At the DFT-PBEsol level, sinoite (disilicon dinitride oxide) (+2% biaxial strain in the (100) plane) shows a wavenumber of the lowest-lying optical phonon at the Brillouin zone centre (negative if imaginary) of 151.7 cm⁻¹, a mean high-frequency relative permittivity of 3.385 and a direction-averaged n(0) of 1.840. In the lab, unstrained Si2N2O (sinoite, Cmc21) shows a refractive index of 1.855 (at 589 nm, middle principal value).